First-principles data

Task: estimate the r²SCAN+rVV10 result for a full inhibitor layer of imidazole (bound by imidazole → imidazole*) on amorphous Al2O3 with 7.2 OH/nm² (1.11 nm² cell, 1.8 molecules per nm²) (remark: one more molecule would fit; one patch of a glass that a learned potential made; the slab has a lower form).
Answer: mean N-Al bond length to the surface 2.07 Å, Bader charge of the largest adsorbed moiety of a molecule, averaged over the molecules 0.01 e and change in the surface-normal dipole moment per cell compared with the uninhibited surface, positive if its positive end is on the vacuum side 1.17 e Å